Simulation summary

amorphous HfO2-Y2O3-Al2O3 (22.4 mol% Y2O3 and 9.2 mol% Al2O3, balance HfO2)
functional: r2SCAN with HSE06's shift
remark: a learned potential made the glass
calculated Tauc gap: 5.54 eV
index of refraction (n) for 633 nm light: 2.024

amorphous In0.5Sn0.5O1.75
functional: r2SCAN
remark: a learned potential made the glass
static relative permittivity: 16.0

amorphous Al2O3-TiO2-HfO2 (41.1 mol% TiO2 and 17 mol% HfO2, balance Al2O3)
functional: r2SCAN
remark: a learned potential made the glass
static relative permittivity: 14.5

amorphous Al2O3-doped SiO2 (13.6 mol% Al2O3)
functional: r2SCAN
remark: a learned potential made the glass
static relative permittivity: 4.27

amorphous Te59Se30As11
functional: r2SCAN+rVV10
remark: a learned potential made the glass
dens.: 5.240 g/cm³
modulus of elasticity: 17.5 GPa
average coordination number: 2.24
bond length averaged over all bonds: 2.654 Å
formation energy: 0.0835 eV/atom

amorphous As24Ge21.5Se54.5
functional: r2SCAN+D3
remark: a learned potential made the glass
formation energy: -0.102 eV/atom

amorphous Zr0.85Ti0.15O2
functional: r2SCAN+rVV10
remark: a learned potential made the glass
dens.: 5.314 g/cm³
modulus of elasticity: 143 GPa
average cation coordination number: 6.51
bond length averaged over all bonds: 2.108 Å
formation energy: -3.61 eV/atom

Fe55Co23Ga11Hf11 glass
functional: r2SCAN
remark: a learned potential made the glass
dens.: 9.118 g/cm³
average coordination number: 12.4
bond length averaged over all bonds: 2.643 Å
formation energy: -0.0212 eV/atom